Computed values

LDA predicts that Zn₂SCl₂ [P3̄m1, No. 164] has a frequency of the lowest Γ-point optical mode (negative values denote imaginary frequencies) of 79.26 1/cm.

PBEsol gives Rb₂AuCl [Cmcm, No. 63] (-2.4% uniaxial strain along [010]) a frequency of the lowest Γ-point optical mode (negative values denote imaginary frequencies) of 22.75 1/cm.

HSEsol gives SrZnGa [P6₃/mmc, No. 194] (remark: doubtful: it relaxed to a cell whose proportions differ from the given one's by over 8%) a frequency of the lowest Γ-point optical mode (negative values denote imaginary frequencies) of 40.55 1/cm.

LDA gives rock-salt SnSe [Fm-3m] (+2.4% uniaxial strain along [110], other dimensions held) a frequency of the lowest Γ-point optical mode (negative values denote imaginary frequencies) of -29.33 1/cm.

HSE06 predicts that Ti₆P [P3̄1m, No. 162] has a frequency of the lowest Γ-point optical mode (negative values denote imaginary frequencies) of 80.89 1/cm.

PET-OMat-S (machine-learned potential) predicts that Nb₃Pd₂ [I4/mmm, No. 139] has a frequency of the lowest Γ-point optical mode (negative values denote imaginary frequencies) of 75.66 1/cm.

rVV10 gives hexagonal GaTe [P63/mmc] (-2.4% uniaxial strain along [1-100]) a frequency of the lowest Γ-point optical mode (negative values denote imaginary frequencies) of 16.17 1/cm.

r²SCAN predicts that Y₂Ni₂Sn [Immm, No. 71] has a frequency of the lowest Γ-point optical mode (negative values denote imaginary frequencies) of 106.8 1/cm, an electron-phonon coupling strength λ of 0.431 and an electronic mean free path at room temperature of 4.465 nm.

MACE-MPA-0 (machine-learned potential) predicts that MoAu₂ [C2/c, No. 15] has a frequency of the lowest Γ-point optical mode (negative values denote imaginary frequencies) of -158.7 1/cm.

PBEsol gives NiCuAg₃ [Cm, No. 8] (at 8 GPa) a frequency of the lowest Γ-point optical mode (negative values denote imaginary frequencies) of 120.8 1/cm.

PET-MAD-S 1.6 (machine-learned potential) predicts that Pd₇In [Fm3̄m, No. 225] has a frequency of the lowest Γ-point optical mode (negative values denote imaginary frequencies) of 81.90 1/cm.

HSE06 predicts that ThSi2-type yttrium disilicide [I4₁/amd, No. 141] (+3% biaxial strain in the (110) plane, other dimensions held) has a frequency of the lowest Γ-point optical mode (negative values denote imaginary frequencies) of 86.29 1/cm.